Simulation summary

optB88-vdW//rev-vdW-DF2 gives CCC(C)O adsorbed on the Ru (10$\bar{1}$1) facet (remark: the same calculation in rev-vdW-DF2 missed its lab check) a formation energy (against CH4(g), H2O(g) and H2(g)) of 5.27 eV.
rev-vdW-DF2 gives CF adsorbed on W(110) (remark: this method missed its lab check) a formation energy (against CH4(g), HF(g) and H2(g)) of 0.85 eV.
HISS predicts that interstitial H near the interface of h-BN on monolayer MoS2 (3.6 Å into the h-BN from interface 2, bonded to 1 N at charge +1, bonded to 2 B at charge -1, Fermi level at the VBM of monolayer MoS2, against H2 molecules) (remark: one site in one model; includes a wider rearrangement of the stack; not converged with the cell's size; not checked against measurements) has a formation energy (charge +1) of -0.75 eV.
HSE06 gives hydrogen interstitial (H_i) in amorphous Ga-Zn oxide with Ga:Zn = 5:1 (mean over sites, Fermi level at the conduction band minimum, against ½H2) (remark: a learned potential made the glass; not checked against measurements) a formation energy (charge +1) of 0.04 eV and a formation energy (charge -1, counting only the hydride at -1) of 0.58 eV.
DD-PBE0 gives chlorine substituting for oxygen in amorphous indium gallium oxide with In:Ga = 2:1 (at an O site originally bonded to In at 2.08 Å, In at 2.14 Å, In at 2.15 Å, In at 2.40 Å, Fermi level at the conduction band minimum, against ½Cl2 and ½O2) (remark: a learned potential made the glass; not checked against measurements; one site in one model) a formation energy (charge +1) of 2.58 eV.
r2SCAN+rVV10//rev-vdW-DF2 gives RhCl(CO) on N-precovered Rh(111) (6.0 N/nm²) (1.01 nm² cell) (remark: the same calculation in rev-vdW-DF2 missed its lab check on clean surfaces; the layer has a lower arrangement that the search missed; the slab's lower magnetic state isn't used) a formation energy (against Rh(s), CH4(g), H2O(g), HCl(g) and H2(g)) of 1.20 eV and a change in adsorption energy from the clean surface (positive if weaker) of 0.83 eV.
r²SCAN predicts that oxygen vacancy (V_O) in amorphous indium gallium zinc oxide with In:Ga:Zn = 1:3:6 (mean over sites, Fermi level at the conduction band minimum, against ½O2) (remark: a learned potential made the glass; not checked against measurements; some of its traps are shallow in r2SCAN, and may ionise in a larger cell) has a formation energy (charge 0) of 3.81 eV.
HISS gives N on O's site in amorphous InGaZnO4 of low density (4.75 g/cm³) (at an O site originally bonded to Ga at 1.82 Å, In at 2.07 Å, In at 2.17 Å, Fermi level at the conduction band minimum, against ½N2 and ½O2) (remark: a learned potential made the glass; not checked against measurements, and a related check on crystals missed; a single hole may be bound too weakly; one site in one model) a formation energy (charge 0) of 4.76 eV.
RPBE//rev-vdW-DF2 predicts that MoCp(NH) adsorbed on Mo/N-terminated β-Mo2N(001) (remark: the same calculation in rev-vdW-DF2 missed its lab check) has a formation energy (against Mo(s), CH4(g), NH3(g) and H2(g)) of 5.62 eV.
rev-vdW-DF2 gives CHCHCHCHCCHC adsorbed on the Ni (111) facet (remark: this method missed its lab check) a formation energy (against CH4(g) and H2(g)) of 7.45 eV.
DD-PBE0 gives F on O's site in amorphous In-Ga-Zn oxide (In:Ga:Zn = 2:3:1) (mean over sites, Fermi level at the conduction band minimum, against ½F2 and ½O2) (remark: a learned potential made the glass; not checked against measurements; some of its traps are shallow in r2SCAN, and may ionise in a larger cell) a formation energy (charge -1) of 0.26 eV.
HSE06 predicts that vacant O site near the boundary between non-crystalline Al$_{2}$O$_{3}$ and non-crystalline InGa$_{3}$Zn$_{2}$O$_{8}$ (0.4 Å into the amorphous Al2O3 from interface 2, at a site bonded to 2 Al + 1 Ga + 1 In, Fermi level at the VBM of amorphous InGa3Zn2O8, against O2 molecules) (remark: one site in one model; includes a wider rearrangement of the stack; not converged with the cell's size; a lower structure may be missing; not checked against measurements) has a formation energy (charge +2) of -1.85 eV.
RPBE//rev-vdW-DF2 predicts that NH adsorbed on Mo(110) (remark: the same calculation in rev-vdW-DF2 missed its lab check) has a formation energy (against NH3(g) and H2(g)) of -0.97 eV.
HSE06 (relaxed in HSE06) gives oxygen interstitial (O_i) in amorphous In-Zn oxide with In:Zn = 1:1 (at a site where it rests at charge 0 as a peroxide ion, with O bonded to Zn at 1.98 Å, Zn at 2.10 Å, In at 2.62 Å, and O bonded to Zn at 2.03 Å, In at 2.11 Å, Fermi level at the conduction band minimum, against ½O2) (remark: a learned potential made the glass; not checked against measurements, and a related check on crystals missed; one site in one model) a formation energy (charge -1) of 0.80 eV and a formation energy (charge -2) of -0.10 eV.
optB88-vdW//rev-vdW-DF2 gives cyclo[CCHCHCHCH] adsorbed on Si-terminated TaSi2(10-12) (remark: the same calculation in rev-vdW-DF2 missed its lab check) a formation energy (against CH4(g) and H2(g)) of 5.26 eV.
RPBE//rev-vdW-DF2 gives Ir(CH$_{2}$CCH$_{2}$)(CO)$_{3}$ adsorbed on the Ir (211) facet (remark: the same calculation in rev-vdW-DF2 missed its lab check; some starts fell apart, so it may be short-lived) a formation energy (against Ir(s), CH4(g), H2O(g) and H2(g)) of 7.70 eV.
HSE06 predicts that interstitial Cl in amorphous In-Ga-Zn-O with an In:Ga:Zn atomic ratio of 10:1:1 (at a site where it rests at charge -1 as a chloride ion, with Cl bonded to In at 2.59 Å, In at 2.82 Å, In at 2.86 Å, In at 2.91 Å, Fermi level at the conduction band minimum, against ½Cl2) (remark: a learned potential made the glass; not checked against measurements; one site in one model) has a formation energy (charge -1) of 0.38 eV.
HSE06 (relaxed in HSE06) gives the Cl_O defect in a-In-Ga-Zn-O with a cation ratio of In:Ga:Zn = 3:1:1 (at an O site originally bonded to Zn at 2.07 Å, In at 2.12 Å, In at 2.16 Å, In at 2.22 Å, Fermi level at the conduction band minimum, against ½Cl2 and ½O2) (remark: a learned potential made the glass; not checked against measurements; one site in one model; the ion has left its site, so it's more like an interstitial near a neutral vacancy) a formation energy (charge -1) of 4.12 eV.
HISS gives interstitial H near the interface of pseudomorphic Al0.25Ga0.75N on GaN(0001) (2.7 Å into the GaN from interface 1, the Ga face, (0001), of GaN against Al0.25Ga0.75N, bonded to 1 Ga + 1 N at charge +1, bonded to 3 Ga at charge -1, Fermi level at the VBM of GaN, against H2 molecules) (remark: one site in one model; not checked against measurements) a formation energy (charge +1) of -1.13 eV, a formation energy (charge 0) of 3.13 eV and a formation energy (charge -1) of 5.55 eV.
optB88-vdW//rev-vdW-DF2 gives SiF$_{2}$CH$_{3}$ on the Si-terminated C49-TiSi$_{2}$(021) surface (a < c < b) (remark: the same calculation in rev-vdW-DF2 missed its lab check) a formation energy (against CH4(g), SiH4(g), HF(g) and H2(g)) of -3.22 eV.
HISS predicts that the N_O defect in a-In-Ga-Zn-O with a cation ratio of In:Ga:Zn = 5:1:3 (mean over sites, Fermi level at the conduction band minimum, against ½N2 and ½O2) (remark: a learned potential made the glass; not checked against measurements, and a related check on crystals missed) has a formation energy (charge +1) of 5.83 eV and a formation energy (charge -1) of 4.02 eV.
HSE06 predicts that N on O's site in amorphous In-Ga-Zn oxide (In:Ga:Zn = 4:2:3) (mean over sites, Fermi level at the conduction band minimum, against ½N2 and ½O2) (remark: a learned potential made the glass; not checked against measurements, and a related check on crystals missed; a single hole may be bound too weakly) has a formation energy (charge 0) of 4.70 eV.
RPBE//rev-vdW-DF2 gives SiC adsorbed on Si-terminated MnP-type RhSi(011) (axes b < a < c) (remark: the same calculation in rev-vdW-DF2 missed its lab check; the surface itself rearranges) a formation energy (against CH4(g), SiH4(g) and H2(g)) of 3.08 eV.
HSE06 (relaxed in HSE06) gives interstitial Cl in non-crystalline In$_{2}$O$_{3}$ (at a site where it rests at charge -1 as a chloride ion, with Cl bonded to In at 2.67 Å, In at 2.84 Å, In at 2.87 Å, In at 2.88 Å, Fermi level at the conduction band minimum, against ½Cl2) (remark: a learned potential made the glass; not checked against measurements; one site in one model) a formation energy (charge -1) of -0.34 eV.
HSE06 (relaxed in HSE06) predicts that two H sitting in one O vacancy of amorphous In-Ga-Zn oxide having In:Ga:Zn = 1:2:1 (mean over sites, Fermi level at the conduction band minimum, against ½O2 and ½H2) (remark: a learned potential made the glass; not checked against measurements) has a formation energy (charge +2) of 2.76 eV and a formation energy (charge 0) of 3.74 eV.
rev-vdW-DF2 gives OCHNCHO adsorbed on the Cu (111) facet (remark: this method missed its lab check) a formation energy (against H2O(g), CH4(g), NH3(g) and H2(g)) of 3.13 eV.
HISS predicts that vacant O site near the boundary between non-crystalline ZrO$_{2}$ and non-crystalline Al$_{2}$O$_{3}$ (0.6 Å into the amorphous ZrO2 from interface 2, at a site bonded to 1 Al + 3 Zr, Fermi level at the VBM of amorphous ZrO2, against O2 molecules) (remark: one site in one model; a nearby site is lower; a lower state of another sort isn't counted; a lower structure may be missing; not checked against measurements) has a formation energy (charge +2) of -1.75 eV.
r²SCAN predicts that interstitial O near the a-SiO$_{2}$/a-InGaZnO$_{4}$ interface (6.2 Å into the amorphous InGaZnO4 from interface 2, bonded to 1 In + 1 O + 1 Zn at charge +2, bonded to 2 Ga + 1 In + 1 Zn at charge -2, Fermi level at the VBM of amorphous InGaZnO4, against O2 molecules) (remark: one site in one model; includes a wider rearrangement of the stack; not converged with the cell's size; its depth differs with its charge; not checked against measurements) has a formation energy (charge -2) of 3.10 eV.
HSE06 predicts that interstitial H near the a-HfO$_{2}$/a-SiO$_{2}$ interface (4.0 Å into the amorphous HfO2 from interface 2, bonded to 1 O at charge +1, bonded to 3 Hf at charge -1, Fermi level at the VBM of amorphous HfO2, against H2 molecules) (remark: one site in one model; the H stays a proton, with its electrons on the stack's own atoms; not converged with the cell's size; not checked against measurements) has a formation energy (charge 0) of 1.70 eV.
HSE06 (relaxed in HSE06) predicts that the N_O defect in a-In-Ga-Zn-O with a cation ratio of In:Ga:Zn = 3:1:2 (at an O site originally bonded to In at 2.10 Å, In at 2.18 Å, In at 2.21 Å, In at 2.27 Å, Fermi level at the conduction band minimum, against ½N2 and ½O2) (remark: a learned potential made the glass; not checked against measurements, and a related check on crystals missed; one site in one model; includes a lasting rearrangement of the glass) has a formation energy (charge +1) of 5.33 eV.
DD-PBE0 gives one excess H2O in molecular or dissociated (2 OH) form in a-InGaZnO (In/Ga/Zn = 2/1/2) (at a site beside a void where it rests at charge 0 as two hydroxyls, with O bonded to Zn at 2.09 Å, In at 2.25 Å, In at 2.29 Å, and O bonded to Zn at 1.95 Å, In at 2.30 Å, Fermi level at the conduction band minimum, against water vapour) (remark: a learned potential made the glass; not checked against measurements, and a related check on crystals missed; without dispersion; one site in one model) a formation energy (charge 0) of -1.16 eV.
rev-vdW-DF2 gives Al(CH3)2Cp adsorbed on Al/Ir-terminated IrAl(110) (remark: this method missed its lab check) a formation energy (against Al(CH3)2Cp(g)) of -3.07 eV and a formation energy (against Al(s), CH4(g) and H2(g)) of 3.97 eV.